Calculated properties

DFT (PBEsol) run on CoN2 (Pa-3) finished: mean atomic volume = 8 A^3/atom
r2SCAN+U run on Sr4Co3RuO12 (Pnnm) finished: mean atomic volume = 12 A^3/atom
DFT (r2SCAN) run on Al11In6Sc4Mn3O36 (P321) finished: mean atomic volume = 10 A^3/atom
DFT (r2SCAN) run on RuO3 (R-3c) finished: mean atomic volume = 11 A^3/atom
DFT (r2SCAN) run on Ga7B3 (P-3) finished: mean atomic volume = 15 A^3/atom
HSEsol run on Cs2KNbSe4 (P212121) finished: mean atomic volume = 36 A^3/atom
DFT (r2SCAN) run on WIn4O5 (P-1) finished: mean atomic volume = 16 A^3/atom
DFT (r2SCAN) run on Cr5Te6 (P-31m) finished: mean atomic volume = 25 A^3/atom
r2SCAN+U run on In3Fe9O16 (P1) finished: mean atomic volume = 12 A^3/atom
DFT (r2SCAN) run on SnFeZn5Cd2S9 (Cm) finished: mean atomic volume = 21 A^3/atom
r2SCAN+rVV10 run on AgInZrTe4 (C2) finished: mean atomic volume = 32 A^3/atom
r2SCAN+rVV10 run on VRu2O7 (Cc) finished: mean atomic volume = 10 A^3/atom